We ran hybrid DFT (HSE06) on Heusler MgNi2In (remark: doubtful: it includes the strain energy of another functional's geometry) and found that its heat of formation is -0.25 eV per atom. We ran DFT (PBEsol) on tetragonal LaTi2Si2C (No. 123) and found that its heat of formation is -0.82 eV per atom. When monoclinic SrAsPN4 (No. 9) is calculated with DFT (r2SCAN), the heat of formation is -0.55 eV per atom. When SrLa (P-3m1) is calculated with r2SCAN-L, the heat of formation is 0.07 eV per atom.